DFT results

Q: What does r2SCAN give for Sr₉H₁₄O₂ (P3̄, #147)?
A: The formation energy is -0.99 eV per atom.

Q: What does r2SCAN give for CaNiRh (Imma)?
A: The fractional change in magnetic moment per fractional change in volume is 14.0 and the bulk modulus −V(∂P/∂V) is 114 GPa.

Q: What does r2SCAN give for Pd₈Ga₂Sn (C2/m, #12)?
A: The average Bader volume per Pd atom is 16.2 Å^3, the average Bader volume per Ga atom is 11.3 Å^3 and the average Bader volume per Sn atom is 16.0 Å^3.

Task: estimate the r2SCAN result for KCm2NbO6 (C2/m).
Answer: mean net atomic charge of K from Bader analysis 0.83 e, average QTAIM charge on Cm 2.14 e, mean net atomic charge of Nb from Bader analysis 2.71 e and mean net atomic charge of O from Bader analysis -1.30 e

Q: What does r2SCAN give for RuPSe (P21/c)?
A: The energy separation between the two highest valence bands is 0.67 eV.

Task: estimate the r2SCAN result for Ti3VZn2 (P4/mmm).
Answer: bulk modulus K 119 GPa

Q: What does r²SCAN+U shifted to the HSE06 gap give for SrCo4O8 (C2/m)?
A: The zero-frequency electronic refractive index is 2.34, the electronic contribution to the dielectric constant is 5.47, the refractive index at 589 nm is 2.57, the Δn (long-wavelength limit) is 0.434, the birefringence at 589 nm is 0.632 and the direct absorption onset at α = 1 μm⁻¹ is 2.50 eV.

Q: What does r2SCAN give for K2B10O14(OH)4·H2O (P-1)?
A: The shortest H–O bond length is 0.97 Å, the shortest B–O bond length is 1.34 Å and the shortest K–O bond length is 2.62 Å.

Q: What does r2SCAN give for Ba₂AgZnSn₂ (P6̄m2, #187)?
A: The ε2^inter(0.5 eV) is 10, the ε2^inter(0.75 eV) is 16, the ε2^inter(1 eV) is 25, the ε2^inter(1.25 eV) is 23, the ε2^inter(1.5 eV) is 14 and the ε2^inter(2 eV) is 14.

Q: What does r2SCAN give for Dy₃(SeO₃)₄F (P6₃mc, #186) (remark: 4f levels left out)?
A: The energy above the hull (EAH) is 0.0 meV atom⁻¹ and the density is 5.36 g/cm^3.

Task: estimate the r2SCAN result for Ba₂Pt₃Ge₅ (Ibam, #72).
Answer: formation energy -0.73 eV per atom

Task: estimate the r²SCAN+rVV10 result for lead disulfide (Pa3̄, #205).
Answer: hydrostatic pressure coefficient of the energy gap -49.8 meV/GPa, calculated volume deformation potential of the band gap aV 2.43 eV, calculated slope of the minimum direct gap vs. ln(V/V0) 1.52 eV and bulk modulus −V(∂P/∂V) 48.8 GPa

Task: estimate the r²SCAN+U+rVV10 result for V₂(OH)₂BrCl (P3m1, #156).
Answer: effective mass of conduction electrons within the a–b plane 1.1 m_e and electron effective mass along c 1.6 m_e

Task: estimate the r2SCAN result for MgCu₄Zn₂ (I4/mmm, #139).
Answer: ε′(633 nm) -24 and imaginary permittivity ε″ at 633 nm 17

Q: What does r²SCAN+rVV10 give for Gd₂SnI₂ (P3̄m1, #164)?
A: The me* is 0.31 m_e.

Task: estimate the r2SCAN result for Hf₂Ti₃Ga₄ (P2₁/c, #14).
Answer: formation energy -0.56 eV per atom

Q: What does r2SCAN give for TlGaSb2O8 (Cmmm)?
A: The electron effective mass mn* (density of states) is 0.20 m_e, the CB effective density of states at 300 K is 2.3e+18 per cm³, the E_CB2 − E_CB1 is 3.99 eV, the mh is 2.0 m_e, the hole density-of-states effective mass is 2.0 m_e and the effective density of states in the valence band at 300 K is 7e+19 per cm³.

Q: What does r2SCAN give for Mn₁₇Si₂C₄ (P2₁/m, #11)?
A: The highest spin moment in any atom-centred sphere is 3.85 μB.

Task: estimate the GW (G₀W₀@r²SCAN) result for CaBi₂O₄ (C2/m, #12).
Answer: calculated direct band gap 3.54 eV, spectral weight of the quasiparticle peak at the VBM 0.76, quasiparticle weight at the conduction band minimum 0.83, calculated band-gap energy (incl. SOC) 3.21 eV and calculated lowest direct energy gap with spin–orbit effects 3.47 eV

Q: What does r2SCAN give for Ni₂PtGe (P4/mmm, #123)?
A: The shortest Ni–Ge bond length is 2.60 Å and the shortest Ni–Pt bond length is 2.60 Å.

Task: estimate the r2SCAN result for TaRh2Zn (I4/mmm).
Answer: CIE L* 72, CIELAB red-green coordinate a* 3, CIELAB b* -5 and chroma (C*ab) 6

Q: What does r2SCAN give for Sr₂GaGe (P2₁/m, #11)?
A: The ε′(633 nm) is 9.4 and the imaginary permittivity ε″ at 633 nm is 16.

Q: What does r2SCAN give for LaRuPO (P4/nmm, #129)?
A: The ε′(633 nm) is 7.7 and the imaginary permittivity ε″ at 633 nm is 19.

Task: estimate the r²SCAN+U shifted to the HSE06 gap result for CsVF3 (Pm-3m).
Answer: direct absorption onset at α = 10 μm⁻¹ 6.20 eV, α_dir(589 nm) 0.00 per μm and theoretical maximum power conversion efficiency of a 0.5 μm thick solar cell from direct absorption 0.0 %

Q: What does HSE06 give for RbSnCl₂F (P2₁/m, #11)?
A: The calculated electronic band gap is 3.95 eV.

Q: What does r2SCAN give for ScZr₂ (P6/mmm, #191)?
A: The CIE L* is 79, the CIELAB red-green coordinate a* is 0.00, the CIELAB b* is -7 and the chroma (C*ab) is 7.

Task: estimate the HSE06 result for K3SbS4 (I-43m).
Answer: calculated direct band gap 3.44 eV, calculated band-gap energy (incl. SOC) 3.36 eV and calculated lowest direct energy gap with spin–orbit effects 3.44 eV

Task: estimate the r2SCAN result for Na₂HAt (P4/nmm, #129).
Answer: mean net atomic charge of Na from Bader analysis 0.85 e, mean net atomic charge of H from Bader analysis -0.82 e and mean net atomic charge of At from Bader analysis -0.88 e

Q: What does r2SCAN give for AcMg₆In₂ (P4/mmm, #123)?
A: The In 5p electron count per atom (filled states) is 3.0 and the occupied In 5p band center relative to the Fermi level is -2.16 eV.

Q: What does r2SCAN give for IrSbS (Pca2₁, #29)?
A: The second-order elastic constant C44 is 84.3 GPa, the second-order elastic constant C55 is 79.8 GPa and the second-order elastic constant C66 is 84.9 GPa.

Task: estimate the r²SCAN+rVV10 result for SrAu₂SnS₄ (I222, #23).
Answer: Pugh ratio (K/G) 3.86, vl 2.71 km/s, transverse elastic wave velocity vt 1.19 km/s, average elastic wave velocity vm 1.34 km/s, ΘD 137 K and κ_min 0.33 W/(m·K)

Q: What does r2SCAN give for SrCaAu₃ (Cmcm, #63)?
A: The 450 nm reflectance is 40 %, the 550 nm reflectance is 49 %, the 633 nm reflectance is 49 % and the 650 nm reflectance is 50 %.